First-principles data

At the ωB97M-V//r²SCAN+rVV10 level, the reaction Cl* + MoF6 → F* + MoF5Cl on Cl-covered m-HfO$_2$($\bar{1}$11) (terminal: 2.3 nm⁻², bridging: 6.9 nm⁻²) (1.31 nm² cell) (remark: r2SCAN+rVV10 missed its lab check on barriers; includes the strain of a crowded layer; the saddle covers only part of the step) shows an activation barrier (from the adsorbed state) of 0.79 eV and a transition-state energy (relative to the separated reactants) of 0.46 eV.

At the r²SCAN+rVV10 level, the reaction ZrCp(NMe2)3 → Zr(NMe2)3* + C5H5* (ZrCp(NMe2)3 = (cyclopentadienyl)tris(dimethylamido)zirconium) on clean (100) surface of TiN (1.16 nm² cell) (remark: this method missed its lab check on barriers; crowded by its periodic images; from a constrained structure, not a true saddle) shows an activation barrier (from the adsorbed state) of 1.19 eV.